DFT results

When Sc2Sb4O8BrCl (space group I4/mmm) is calculated with GGA-PBEsol, the bulk modulus is 89 GPa.
We ran PET-MAD-S 1.6+D3(BJ) (machine-learned potential) on LiGaS2 (space group I-42d) and found that its bulk modulus is 49 GPa.
We ran rVV10 on C12H32N2Se9 (space group C2) and found that its bulk modulus is 10 GPa.
When SnGe (space group P2_1) is calculated with r²SCAN, the bulk modulus is 47 GPa.
We ran GGA-PBEsol on Mg2AlSi2 (space group Immm) and found that its bulk modulus is 69 GPa.
When Sr3Zn3SeTeS4 (space group C2) is calculated with PET-MAD-S 1.6 (machine-learned potential), the bulk modulus is 57 GPa.
When In2Ga2Al3P7 (space group R3m) is calculated with PET-MAD-S 1.6 (machine-learned potential), the bulk modulus is 75 GPa.
When CsRbK2Ca4P4 (space group I4mm) is calculated with SevenNet-l3i5 (machine-learned potential), the bulk modulus is 21 GPa.